Computed values

* clean (0001) surface of ruthenium, tricarbonyl(1,3-cyclohexadiene)ruthenium adsorbed on a full inhibitor layer of 3-hexyne (bound by hexyne → C6H9* + ½ H2; 3.2 per nm²), 1.57 nm² cell: r2SCAN+rVV10 (remark: not checked against measurements) molecular E_ads, negative for exothermic adsorption -0.53 eV